First-principles data

layered hexagonal Al$_{0.67}$Sc$_{0.33}$N (layers constrained to be planar) co-doped with 2.08% Zn on the cation sublattice and 2.08% O on the anion sublattice, zero pressure, one Al$_{31}$Sc$_{16}$ZnN$_{47}$O SQS
functional: r2SCAN
remark: not checked against measurements
energy relative to the wurtzite phase: 84.4 meV per formula unit

(Mg, Mo)-codoped t-HfO$_{2}$ (P42/nmc) with dopants on 3.12% and 3.12% of cation sites, respectively, zero pressure, one Hf$_{30}$MgMoO$_{64}$ SQS
functional: LDA
remark: not checked against measurements
shortest edge of the pseudocubic cell: 5.006 Å
middle edge of the pseudocubic cell: 5.007 Å
longest edge of the pseudocubic cell: 5.109 Å